Simulation summary

amorphous Al2O3 surface with an OH density of 7.2 nm⁻², reaction PH3 → PH2* + H*, 1.11 nm² cell / HSE06-D3(BJ)//r2SCAN+rVV10 (remark: not checked against measurements; one patch of a glass that a learned potential made; the slab has a lower form) / ΔE, separated reactants → adsorbed products, annealed surface: 1.29 eV
otherwise H-covered Si(001)-2×1 with unrebonded SB steps, reaction SiCl2(g) → SiCl2* (addition to dangling bonds; the Si atom bridges the two sites) at two neighbouring atoms of a step's edge (bare Si and bare Si), 4.73 nm² cell / HSE06-D3(BJ)//r2SCAN+rVV10 (remark: not checked against measurements) / energy of the product relative to the separated reactants: -2.63 eV
the reaction SiH3OC(CH3)(CHC(CH3)(O))* → SiH2OC(CH3)(CHC(CH3)(O))* + H* on Mo(110) / rev-vdW-DF2 (remark: not checked against measurements; a lower, chelated state may have been missed) / surface reaction energy ΔE, each adsorbate in its own cell: -0.44 eV
amorphous InGaZnO4 surface with an OH density of 6.9 nm⁻², reaction [C4H9S]* + MoO2Cl2 → Cl* + [C4H9S]MoO2Cl at a full inhibitor layer of butanethiol (bound by BuSH + OH* → C4H9S* + H2O; 5.2 per nm²), less one molecule per cell,, 1.16 nm² cell / HSE06-D3(BJ)//r2SCAN+rVV10 (remark: not checked against measurements; one patch of a glass that a learned potential made; the slab has a lower form) / reaction energy to the adsorbed products, relative to the separated reactants: -0.84 eV
*HCOOH → *CHOH + *O over Rh(111) / r2SCAN+rVV10//rev-vdW-DF2 (remark: not checked against measurements; the slab's lower magnetic state isn't used) / surface reaction energy ΔE, each adsorbate in its own cell: 0.12 eV
CH3CH(CH3)NCCH2_ads → CH3C(CH3)NCCH2_ads + H_ads on silicon-terminated NiSi2(111) / rev-vdW-DF2 (remark: not checked against measurements) / surface reaction energy ΔE, each adsorbate in its own cell: 0.50 eV
clean TiN (100) facet, reaction [C5H7O2]* + MoOCl4 → Cl* + [C5H7O2]MoOCl3* at a full inhibitor layer of acetylacetone (enol) (bound by Hacac → C5H7O2* + ½ H2; 3.4 per nm²), 1.78 nm² cell / rev-vdW-DF2//r2SCAN+rVV10 (remark: not checked against measurements; in the adsorbed product the ligand only bridges to the surface) / reaction energy to the adsorbed products, relative to the separated reactants: 0.40 eV
decomposition of chemisorbed or physisorbed AlH2 to surface-bound AlH and H on Al/Ir-terminated IrAl(110) / r2SCAN+rVV10//rev-vdW-DF2 (remark: this method puts whole depositions too far uphill; a bond is so stretched that an adsorbate may be little more than its pieces) / surface reaction energy ΔE, each adsorbate in its own cell: -0.04 eV